DFT results

| Formula | Space group | System | Method | Result | lab value |
|---|---|---|---|---|---|
| Sr3Ca3GeO8 | C2/m | - | GGA-PBEsol | volume 15 Å³ per atom | - |
| ZnO (zinc monoxide) | R3m | +1.5% strain applied along the [0001] axis | PBEsol+D3(BJ) | calculated band gap 0.9 eV | unstrained ZnO (hexagonal): band gap 3.3 eV (298 K, direct, approximate) |
| Mg3Pt2Au | P4/mmm | (110) biaxial strain, ε = +0.75% | HSE | volume 16 Å³ per atom | - |
| MgZn5S2Se2Te2 | C2 | - | MACE-MPA-0 (machine-learned potential) | volume 25 Å³ per atom | - |